Computed values

With LAK on r²SCAN geometries, we obtain for an O atom (bonded to 1 In and 2 Zn; 3.14 Å from the defect) at an O vacancy (charge +2; the missing O was bonded to 2 In and 1 Ga; nearest metals In at 2.1 Å, In at 2.4 Å, Ga at 2.8 Å, Ga at 3.1 Å and Zn at 3.3 Å) in amorphous In-Ga-Zn-O (In:Ga:Zn = 2:3:1) (remark: such values missed their lab check; a learned potential made the glass; includes a lasting rearrangement of the glass; the sign means little, as η is near 1) an electric quadrupole coupling constant C_Q of the O-17 nucleus of -4.86 MHz.